compound & symmetry & system & theory & remark & result \\
\hline
gallium nitride (GaN) & - & gallium vacancy defect next to a sulfur-for-nitrogen substitution, charge +1, spin 3/2, about C3v symmetry, nucleus: N with 4 Ga at 1.94 to 1.96 Å, 2.98 Å from the atom with the most spin, mean of 6 alike & r2SCAN on HSE06 geometries & the ground state is unsure; in a test radical the isotropic part was over 25% off the all-electron value & isotropic ¹⁴N hfcc 1.58 MHz; ¹⁴N anisotropic hyperfine constant b (A∥ = a + 2b) 0.79 MHz \\
wurtzite AlN & P63mc & B on Al's site next to C on N's site, charge +2, spin 1/2, about Cs symmetry, nucleus: N with 1 C at 1.53 Å and 3 Al at 1.88 to 2.02 Å, 1.53 Å from the atom with the most spin & PBEsol on HSE06 geometries & - & isotropic ¹⁴N hfcc -0.99 MHz; ¹⁴N anisotropic hyperfine constant b (A∥ = a + 2b) 4.61 MHz; C_Q(¹⁴N) 3.28 MHz; ∫(ρ↑ − ρ↓) dV over the atom's Voronoi cell 0.087 electrons \\
hexagonal boron nitride & - & carbon-for-nitrogen substitution next to a carbon-for-boron substitution, at the measured lattice, charge -1, spin 1/2, about C2v symmetry, nucleus: N with 1 C at 1.42 Å and 2 B at 1.44 to 1.46 Å, 1.42 Å from the atom with the most spin, mean of 2 alike & PBEsol on HSE06 geometries & - & isotropic ¹⁴N hfcc -4.57 MHz; ¹⁴N anisotropic hyperfine constant b (A∥ = a + 2b) 0.14 MHz; C_Q(¹⁴N) 1.71 MHz; ∫(ρ↑ − ρ↓) dV over the atom's Voronoi cell 0.012 electrons \\